Simulation summary

interstitial Si near the interface of SiO2 on Si3N4, 2.4 Å into the amorphous Si3N4 from interface 1, bonded to 2 N + 1 O + 1 Si at charge +2, bonded to 2 N + 1 Si at charge -2 by r²SCAN (remark: one site in one model; shallow levels aren't counted; includes a wider rearrangement of the stack; the defect moves or rebonds away from this site; its depth differs with its charge) → equilibrium charge state for EF = E_VBM of a-Si3N4 2 e, equilibrium charge state at EF = EC in a-Si3N4 -2 e